* vysotskite (PdS) in P42/m: DFT (r2SCAN) ρ 6.61 g cm⁻³, cohesive energy 3.99 eV/atom [expt.: density = 6.7 g/cm³ (300 K), cohesive energy = 3.8 eV per atom]
* cubic TiNb2Cd in F-43m: linear response in PBEsol λep 0.76